Within DFT (PBEsol), the band of the Si-O stretch of OH bonded to Si (the lower in wavenumber of 2 such; one mode per cell) at the reacting site before the step O-H* + O-Hf(NEtMe)3* → (O)2Hf(NEtMe)2* + HNEtMe (earlier: Hf(NEtMe)4 binds at O-H and loses NEtMe as HNEtMe) on amorphous SiO2 with 4.1 OH per nm² (1.5 nm² cell) (remark: not checked against measurements; one small patch, and a learned potential made the glass; less sure, as it couples to atoms that were held) is found to have a per-cell infrared absorption intensity for light polarized normal to the surface of 6.8 km/mol.